Calculated properties

1. NH₂/NH-terminated amorphous Si₃N₄ (4.3 NH₂/nm², 4.3 NH/nm²), reaction C2H2N3* + H* → triazole at a full inhibitor layer of 1,2,4-triazole (bound by triazole + NH2* → C2H2N3* + NH3; 3.4 per nm²), A = 1.16 nm² per cell: transition-state theory on HSE06-D3(BJ)//r2SCAN+rVV10 (remark: r2SCAN+rVV10 missed its lab check on layers' densities and losses; its edge-sharing tetrahedra may be unusually reactive; one patch of a glass that a learned potential made; the slab has a lower form) Ea,des of the gaseous product at 250 °C (Arrhenius) 2.04 eV, log10 k_des (k_des in s⁻¹) for the gaseous product at 250 °C -1.7
2. (101) face of α-cristobalite (SiO₂) bearing 4.9 NH₂ groups per square nanometer, reaction N-H* + HfCl4 → N-HfCl3* + HCl, in-plane cell area 1.63 nm², pressure of the gas 10 Pa: transition-state theory on r2SCAN+rVV10 (remark: not checked against measurements; the slab has a lower form; the surface is metastable, as it has a lower form) Ea,des of the gaseous product at 250 °C (Arrhenius) 0.24 eV, log10 of the attempt frequency for desorption of the volatile product in s⁻¹ at 250 °C 15.3, log10 k_des (k_des in s⁻¹) for the gaseous product at 250 °C 13.0
3. amorphous HfO₂ with 6.7 OH/nm², reaction OH* + AcOH → OAc* + H2O (AcOH = acetic acid), in-plane cell area 1.19 nm², pressure of the gas 10 Pa: transition-state theory on HSE06-D3(BJ)//r2SCAN+rVV10 (remark: not checked against measurements; one patch of a glass that a learned potential made; with estimated vibrations) Ea,des of the gaseous product at 250 °C (Arrhenius) 0.42 eV, log10 k_des (k_des in s⁻¹) for the gaseous product at 250 °C 11.9
4. amorphous Al₂O₃ with 7.2 OH/nm², reaction C10H23OSi* + H* → C10H24OSi at a full inhibitor layer of (dimethylamino)dimethyl(octyl)silane (bound by SiMe2(nOct)(NMe2) + H* → SiC10H23* + C2H7N; 2.7 per nm²), A = 1.11 nm² per cell: transition-state theory on optB88-vdW//r2SCAN+rVV10 (remark: r2SCAN+rVV10 missed its lab check on layers' densities and losses; one patch of a glass that a learned potential made; the slab has a lower form) Ea,des of the gaseous product at 250 °C (Arrhenius) 2.03 eV, log10 k_des (k_des in s⁻¹) for the gaseous product at 250 °C 1.3
5. amorphous TiO₂ with 4.1 OH/nm², reaction O-H* + HfCp(NMe2)3 → O-Hf(C5H5)(NMe2)2* + HNMe2 (HfCp(NMe2)3 = (cyclopentadienyl)tris(dimethylamido)hafnium), in-plane cell area 1.46 nm², pressure of the gas 10 Pa: transition-state theory on r2SCAN+rVV10 (remark: not checked against measurements; an upper limit; one patch of a glass that a learned potential made) Ea,des of the gaseous product at 250 °C (Arrhenius) 1.37 eV, log10 of the attempt frequency for desorption of the volatile product in s⁻¹ at 250 °C 18.3, log10 k_des (k_des in s⁻¹) for the gaseous product at 250 °C 5.1